When gaseous Zn(O2CH)2 (name: bis(formato)zinc) is calculated with ωB97M-V without VV10//ωB97X-D3(BJ), the dipole moment is 0.00 D.
When gaseous GaH3(PH3) (name: trihydrido(phosphine)gallium) is calculated with ωB97M-V without VV10//ωB97X-D3(BJ), the dipole moment is 3.86 D.
When gaseous Hf(C9H18NO)3(NMe2) (C9H18NO has SMILES CC(C)(C)N=C([O-])C(C)(C)C) (from the crystal with space group P21/c, 4 formula units per primitive cell, hypothetical packing copied from the Zr analogue, an ordered model of a disordered crystal) is calculated with rev-vdW-DF2, the dipole moment is 6.16 D, the mean Hf-O bond length is 2.075 Å and the mean Hf-N bond length is 2.231 Å.
When gaseous Ru(allyl)Cl(CO)3 (name: (allyl)tricarbonylchlororuthenium) is calculated with ωB97M-V without VV10//ωB97X-D3(BJ), the dipole moment is 4.29 D.
When an isolated neutral B–Ca atom pair (positive sign corresponds to δ+ on Ca, lowest electronic state obtained) is calculated with scalar-relativistic r2SCAN, the dipole moment with the atoms 1.4 Å apart is 7.01 D, the dipole moment with the atoms 1.5 Å apart is 7.23 D, the dipole moment with the atoms 1.6 Å apart is 7.51 D, the dipole moment with the atoms 1.8 Å apart is 3.75 D, the dipole moment with the atoms 2 Å apart is 4.43 D and the dipole moment with the atoms 2.2 Å apart is 5.00 D.
When gaseous AlMe2(tBu) (name: (tert-butyl)dimethylaluminium) is calculated with ωB97M-V without VV10//ωB97X-D3(BJ), the dipole moment is 0.23 D.
We ran ωB97M-V without VV10//ωB97X-D3(BJ) on gaseous TaF2Cl3 (name: trichlorodifluorotantalum) and found that its dipole moment is 0.01 D.
When gaseous MoOCl2 (name: dichlorooxomolybdenum) is calculated with ωB97M-V without VV10//ωB97X-D3(BJ), the dipole moment is 0.22 D.
We ran ωB97X-D3(BJ) on gaseous Al(C2H5)2I and found that its dipole moment is 2.23 D.
When gaseous InMe2(NHMe) is calculated with PBE0-D3(BJ), the dipole moment is 0.53 D, the E_HOMO is -5.97 eV, the computed HOMO-LUMO energy gap is 5.45 eV, the E_ZPVE is 325.8 kJ mol⁻¹, the S°(298 K) is 413 J/(mol K) and the harmonic wavenumber of the strongest infrared band is 2980 1/cm.
We ran scalar-relativistic r2SCAN on an isolated pair of neutral Ti and Ga atoms (lowest electronic state found, positive if the Ga end is positive) and found that its dipole moment with the atoms 0.6 Å apart is -2.69 D, its dipole moment with the atoms 0.7 Å apart is -3.39 D, its dipole moment with the atoms 0.8 Å apart is -3.94 D, its dipole moment with the atoms 0.9 Å apart is -5.80 D, its dipole moment with the atoms 1 Å apart is -5.68 D and its dipole moment with the atoms 1.1 Å apart is -6.07 D.
When gaseous RhH(PF3)2 (name: hydridobis(trifluorophosphine)rhodium) is calculated with ωB97M-V without VV10//ωB97X-D3(BJ), the dipole moment is 1.77 D.
When gaseous ZrCp(NEt2)3 is calculated with PBE0-D3(BJ), the dipole moment is 0.36 D, the E_HOMO is -5.57 eV, the computed HOMO-LUMO energy gap is 5.33 eV, the E_ZPVE is 1313.8 kJ mol⁻¹, the S°(298 K) is 735 J/(mol K) and the harmonic wavenumber of the strongest infrared band is 2999 1/cm.
We ran ωB97X-D3(BJ) on gaseous Ti(OOH)Br3 and found that its dipole moment is 2.32 D.
When an isolated neutral Cu–Pd atom pair (positive sign corresponds to δ+ on Pd, lowest electronic state obtained) is calculated with scalar-relativistic r2SCAN, the dipole moment with the atoms 0.7 Å apart is 1.81 D, the dipole moment with the atoms 0.8 Å apart is 1.98 D, the dipole moment with the atoms 0.9 Å apart is 1.90 D, the dipole moment with the atoms 1 Å apart is 1.61 D, the dipole moment with the atoms 1.1 Å apart is 1.24 D and the dipole moment with the atoms 1.2 Å apart is 0.95 D.
We ran rev-vdW-DF2 on gaseous Ti(C10H19BN)Cl3 (from the crystal with space group P21/c, 4 formula units per primitive cell) and found that its dipole moment is 5.54 D, its mean Ti-Cl bond length is 2.237 Å, its mean Ti-B bond length is 2.528 Å, its mean Ti-C bond length is 2.351 Å and its mean Ti-N bond length is 2.350 Å.